Computed values

According to r2SCAN, a neutral O vacancy (next to 1 Nb and 1 W) in VNbW2O10 in P4mm (28-atom cell, from the pure elements) has an E_f of 5.80 eV.
At the LDA level, neutral antisite P on the As sublattice (PAs) (site 2 of 5) in monoclinic InAl7PAs7 in Cm, no. 8 (32-atom host supercell, chemical potentials taken from the elemental phases) (remark: doubtful: it includes the strain energy of another functional's geometry) shows an E_f of -0.14 eV.
According to optB88-vdW, a neutral Hf vacancy in HfGaS in P4/nmm (24-atom cell, from the pure elements) (remark: doubtful: it includes the strain energy of another functional's geometry) has an E_f of 3.54 eV.
According to PET-OMat-S (machine-learned potential), neutral antisite Co on the Al sublattice (CoAl) (11-fold site) in tetragonal NbCoAl5 in P4/mmm, no. 123 (28-atom host supercell, chemical potentials taken from the elemental phases) has an E_f of 0.15 eV.
At the vdW-DF3-opt2 level, a neutral Cu vacancy (VCu) (next to 10 Au and 2 Cu) in orthorhombic Au13Cu3 in Amm2, no. 38 (Cu-rich limit, 32-atom supercell) (remark: doubtful: it includes the strain energy of another functional's geometry) shows an E_f of 0.63 eV.
According to PBEsol, a neutral Pd vacancy (VPd) (next to 4 Cu and 8 Pd) in tetragonal Pd6CuBi in P4/mmm, no. 123 (32-atom host supercell, chemical potentials taken from the elemental phases) has an E_f of 1.50 eV.
According to LDA, neutral antisite Ge on the C sublattice (GeC) in monoclinic SnSi4C2Ge3 in Cm, no. 8 (30-atom host supercell, chemical potentials taken from the elemental phases) (remark: doubtful: it includes the strain energy of another functional's geometry) has an E_f of -1.15 eV.
According to r2SCAN, neutral B at an interstitial site (B_i) in monoclinic YPd6Cu6 in C2/m, no. 12 (26-atom host supercell, chemical potentials taken from the elemental phases) has an E_f of 0.53 eV.
At the r²SCAN+D3(BJ) level, a neutral Br-on-P antisite in Zn2PBr in I-42d (32-atom cell, from the pure elements) (remark: doubtful: it includes the strain energy of another functional's geometry) shows an E_f of 2.88 eV.
According to vdW-DF3-opt1, neutral interstitial Ca (Ca_i) in orthorhombic Na3Ca2BiO6 in Fddd, no. 70 (24-atom host supercell, chemical potentials taken from the elemental phases) has an E_f of -2.39 eV.
At the PBEsol level, neutral antisite Co on the Pt sublattice (CoPt) (next to 8 Ni and 4 Pt) in tetragonal Fe3Co3Pt2Ni2 in P4mm, no. 99 (40-atom host supercell, chemical potentials taken from the elemental phases) shows an E_f of 0.36 eV.
According to vdW-DF-C09, a neutral Sr vacancy (VSr) in tetragonal SrPtAl6 in P4/mmm, no. 123 (32-atom host supercell, chemical potentials taken from the elemental phases) (remark: doubtful: it includes the strain energy of another functional's geometry) has an E_f of 3.41 eV.